vdW-DF2 run on (3-aminopropyl)triethoxysilane adsorbed on bare Mo(110), coverage 0.65 per nm², intact finished: shortest bond from adsorbate N to surface Mo = 2.40 Å
rev-vdW-DF2 run on SiHN(CH3)2 adsorbate on Mo3Si(110), Si-terminated (remark: some starts fell apart, so it may be short-lived) finished: shortest bond from adsorbate N to surface Mo = 2.35 Å, shortest bond from adsorbate Si to surface Si = 2.34 Å, shortest bond from adsorbate Si to surface Mo = 2.48 Å, C-N bond length within the adsorbate = 1.48 Å, N-Si bond length within the adsorbate = 1.85 Å, Si-H bond length within the adsorbate = 1.51 Å